Computed values

## CaO4Zn3 (#8)
r2SCAN results
crystal density: 4.78 g/cm³
signed distance to the hull of all other phases (positive above): 100 meV per atom
cohesive energy Ec: 4.16 eV atom⁻¹

## MoO7WZr (#12)
r2SCAN+rVV10 results
average volume per atom: 15.8 Å³/atom

## Ga2Hf2N (#194)
r2SCAN results
crystal density: 10.24 g/cm³
signed distance to the hull of all other phases (positive above): 345 meV per atom
cohesive energy Ec: 5.36 eV atom⁻¹
N(EF): 0.40 per eV per atom

## (100)-oriented GePdSc2 surface (#11)
r2SCAN results
specific surface energy: 1.13 J m⁻²

## CoPd3Sb4Sc4 (#215)
r2SCAN results
G: 52 GPa
Young's modulus (Y): 134 GPa

## GeRu2O6 (Cmmm)
r2SCAN results
average volume per atom: 10.2 Å³/atom

## Bi2Fe2O5 (#33)
r2SCAN+U+rVV10 results
maximum local magnetic moment: 3.33 μ_B
magnetisation μ0M: 0.00 T
min(E_non-FM) − EFM: -26 meV per magnetic atom

## Sr2WO4S (Pbcm)
r2SCAN results
enthalpy of formation: -2.62 eV atom⁻¹